Q: What does HSE06 hybrid DFT give for Ag substituting for Pt in BaPt4Ge12 [Im-3] (1 in 8)?
A: The substitution energy E_sub is 2.06 eV.

Task: estimate the PET-OMat-S (machine-learned potential) result for Pd6Ge2Sb [P-62m, No. 189].
Answer: C44 59.68 GPa, isotropic Poisson ratio (VRH) 0.376, vL (polycrystal) 4.274 km s⁻¹, vt (polycrystal) 1.906 km s⁻¹ and Debye temperature from elastic constants 252.9 K

Q: What does r2SCAN meta-GGA give for a (110)-oriented Ir3Rh2 surface [I4/mmm, No. 139] (film 7.6 angstroms in thickness)?
A: The calculated band gap Eg is 0.00 eV.

Task: estimate the HSE06 hybrid DFT result for a (110)-oriented LiScPdSn surface [F-43m, No. 216] (film 6.8 angstroms in thickness) (remark: doubtful).
Answer: work function φ 2.87 eV

Task: estimate the r2SCAN meta-GGA result for ScHI2 [R3m, No. 160].
Answer: calculated band gap Eg 2.27 eV

Q: What does MACE-MPA-0 (machine-learned potential) give for Zr5Ru4Cu [P4/mmm, No. 123]?
A: The wavenumber of the lowest-lying optical phonon at the Brillouin zone centre (negative if imaginary) is 42.49 cm⁻¹.

Q: What does DD-r2SCANH give for neutral Co_Li in Na2LiCoH6 [P-3m1, No. 164] (60 atoms/cell)?
A: The calculated largest spacing between adjacent energy levels near the Fermi level is 3.992 eV, the calculated highest occupied to lowest unoccupied eigenvalue gap is 3.992 eV, the net spin magnetization integrated over the cell is 2 μB and the highest spin moment of any atom is 1.875 μB.

Q: What does r2SCAN meta-GGA give for a (110) film of IrCo2Al (about 7 Å thick, with Ga for the outermost Al)?
A: The density of states within about 0.2 eV of the Fermi energy is 0.717 states/eV per atom, the near-EF spin polarization is -39.89 % and the highest spin moment of any atom is 1.914 μB.